Computed values

Within optB88-vdW//rev-vdW-DF2, the (CH3)2NNH2* → CH3N(CH2)NH2* + H* step on ruthenium(0001) carrying 3.1 preadsorbed N,N'-dimethylacetamidinate (Me-amd) ligands per nm² (1.59 nm² cell, Me-amd: N,N'-dimethylacetamidinate) (remark: the same calculation in rev-vdW-DF2 missed its lab check on clean surfaces' barriers; the clean surface's cell may differ in width) is found to have an energy of the transition state less that on the clean surface, both relative to the gas of 1.39 eV.
the reaction HCOOH* → HCO* + OH* on Rh(111) precovered with 1.9 (MeCp) per nm² (in-plane cell area 1.57 nm²) was studied in optB88-vdW//rev-vdW-DF2 (remark: the same calculation in rev-vdW-DF2 missed its lab check on clean surfaces' barriers; the clean surface's cell may differ in width), where its energy of the transition state less that on the clean surface, both relative to the gas equals -0.10 eV.